First-principles data

interstitial H in non-crystalline In-Ge oxide of metal ratio In:Ge = 5:1, Fermi level at the conduction band minimum, against ½H2 | DD-PBE0 (remark: a learned potential made the glass; the activation energy is too high, to judge by measurements on In-Ga-Zn oxides) | sample-to-sample σ of the lowest-site formation energy plus long-range migration barrier, q = +1: 0.15 eV
interstitial H in amorphous In-Ga-Sn-Zn oxide (In:Ga:Sn:Zn = 2:1:1:2), Fermi level at the conduction band minimum, against ½H2 | HSE06 hybrid DFT (remark: a learned potential made the glass; the activation energy is too high, to judge by measurements on In-Ga-Zn oxides) | sample-to-sample σ of the lowest-site formation energy plus long-range migration barrier, q = +1: 0.13 eV